Hf<sub>3</sub>Ir<sub>2</sub>CuAl<sub>3</sub> (space group P31m, trigonal) by BEEF-vdW -> density of states within about 0.4 eV of the Fermi level 0.368 states/eV per atom
TiMo<sub>7</sub> (space group P4/mmm, tetragonal), neutral molybdenum monovacancy (V<sub>Mo</sub>) (site 4 of 4), 32-atom simulation cell by HSE06 hybrid DFT -> density of states within about 0.4 eV of the Fermi level 0.535 states/eV per atom
CaMn<sub>4</sub>Ge<sub>6</sub> (space group I-42m, tetragonal) by r2SCAN meta-GGA -> density of states within about 0.4 eV of the Fermi level 0.514 states/eV per atom, spin polarisation near the Fermi level -31.79 %, largest spin moment on one atom 2.340 μB
LaPt<sub>4</sub>CuGa<sub>2</sub> (space group R-3m, rhombohedral), silicon dopant on a gallium site (Si<sub>Ga</sub>), 1 in every 8 substituted by DFT (PBEsol) -> density of states within about 0.4 eV of the Fermi level 0.399 states/eV per atom
Pd2CuSn (space group Pmmm) by r²SCAN+rVV10 -> density of states within about 0.4 eV of the Fermi level 0.434 states/eV per atom
ordered PtSe<sub>1.6</sub>Te<sub>0.4</sub> (space group P-3m1, trigonal) by DFT-LDA -> density of states within about 0.4 eV of the Fermi level 0.324 states/eV per atom
InCrO<sub>2</sub> (space group R-3m, rhombohedral) by DFT (PBEsol) (remark: doubtful: the moment doesn't fit the electron count, so bands are partly filled on this k-mesh) -> density of states within about 0.4 eV of the Fermi level 0.368 states/eV per atom, spin polarisation near the Fermi level 72.18 %, largest spin moment on one atom 2.467 μB
CaHf<sub>3</sub>N<sub>4</sub> (space group P6<sub>3</sub>/mmc, hexagonal), neutral calcium monovacancy (V<sub>Ca</sub>), 48-atom simulation cell by HSE06 hybrid DFT -> density of states within about 0.4 eV of the Fermi level 0.169 states/eV per atom
BaMn2Al9 (space group P6/mmm), Sn substituting for Al (2-fold site), 5.56% Sn by HSE06 hybrid DFT -> density of states within about 0.4 eV of the Fermi level 0.258 states/eV per atom, spin polarisation near the Fermi level -37.22 %, net spin moment of the cell 7.89 μB, largest spin moment on one atom 2.733 μB
V2NbTa2C5 (space group R-3m), neutral Nb-on-V antisite, 40-atom cell by r2SCAN meta-GGA (remark: doubtful: the cells may differ in a second way, such as a distortion that only some of them made, so their differences needn't come from the stated change) -> density of states within about 0.4 eV of the Fermi level 0.377 states/eV per atom
1T-HfTe2 (space group P-3m1) by HSE06+D3(BJ) -> density of states within about 0.4 eV of the Fermi level 0.170 states/eV per atom
Ta<sub>3</sub>Mo (space group P-1, triclinic), neutral molybdenum monovacancy (V<sub>Mo</sub>), 32-atom simulation cell by DFT (PBEsol) -> density of states within about 0.4 eV of the Fermi level 1.072 states/eV per atom
A15 Cr<sub>3</sub>Si, arsenic dopant on a chromium site (As<sub>Cr</sub>), 1 in every 24 substituted by revTPSS -> density of states within about 0.4 eV of the Fermi level 0.726 states/eV per atom
HfPt<sub>6</sub>Ag (space group P4/mmm, tetragonal), neutral silver on the platinum site (Ag<sub>Pt</sub>) (next to 2 Ag, 2 Hf and 8 Pt), 32-atom simulation cell by rMS-RPBEl -> density of states within about 0.4 eV of the Fermi level 0.733 states/eV per atom
LaHfNbN<sub>3</sub> (space group P2<sub>1</sub>/m, monoclinic) by r²SCAN+SOC -> density of states within about 0.4 eV of the Fermi level 0.312 states/eV per atom
Mg<sub>6</sub>Ga<sub>5</sub>Al (space group Immm, orthorhombic) by r²SCAN+D3(BJ)+SOC -> density of states within about 0.4 eV of the Fermi level 0.320 states/eV per atom